Calculated properties

Within r2SCAN+rVV10, Cl1 Lu1 S1 [Pmmn] is found to have a net magnetic moment μ of 0.00 μB per atom. Within r2SCAN+rVV10, Bi2 Ca2 Eu2 O1 [I4/mmm] is found to have a volume per atom of 27.4 Å3/atom. Be1 P1 Zr1 [P63/mmc] (nonmagnetic calculation) was studied in DFT-r2SCAN, where its bulk modulus equals 153 GPa. Cu3 Li5 S4 [P-43m] was studied in DFT-r2SCAN, where its electronic contribution to the dielectric constant from r2SCAN equals 5.58.